Calculated properties

tetragonal Ni3TcCe2Si4 (P-4m2, tetragonal) by r2SCAN → plasma frequency 2.63 eV, rms Fermi velocity 3.09 ×10⁵ m/s, resistivity times mean free path 25.2 ×10⁻¹⁶ Ω m², lowest plasma frequency 1.66 eV, highest plasma frequency 3.00 eV, resistivity times mean free path along best axis 20.1 ×10⁻¹⁶ Ω m²
orthorhombic InIr2Sr2 (Immm, orthorhombic), Mössbauer signal from 193Ir nuclei by r2SCAN → isomer shift against Ir metal (Ir) 1.34 mm/s
tetragonal AuNi3La2Sb4 (P-4m2, tetragonal) by r2SCAN → field gradient Vzz (La) -0.43 ×10²¹ V/m², field gradient's asymmetry (La) 0.53, quadrupole coupling size (La) 2.12 MHz, highest NQR line (La) 0.442 MHz
orthorhombic In5Y3 (Cmmm, orthorhombic) by r2SCAN → nearest neighbours (Y–In) 3.19 Å
rhombohedral Ga2NaKCl8 (R-3, rhombohedral) by r2SCAN+rVV10 → electrons per atom (filled shells, K 3p) 6.0, band centre from the valence band top (filled shells, K 3p) -11.40 eV, electrons per atom (filled shells, Ga 4s) 0.8, band centre from the valence band top (filled shells, Ga 4s) -7.40 eV, electrons per atom (filled shells, Ga 4p) 1.5, electrons per atom (filled shells, Cl 3p) 5.5
tetragonal AuPt2Pd3 (P4/mmm, tetragonal) by r2SCAN → formation energy -0.04 eV/atom
KCuO2 (Cmcm) by r2SCAN shifted to the HSE06 gap → refractive index at 589 nm (along a) 1.54, refractive index at 589 nm (along b) 1.97, refractive index at 589 nm (along c) 2.27
rhombohedral NbNa2Br6 (R-3, rhombohedral) by r2SCAN+rVV10 shifted to the HSE06 gap → refractive index at 589 nm (across c) 1.85, refractive index at 589 nm (along c) 1.70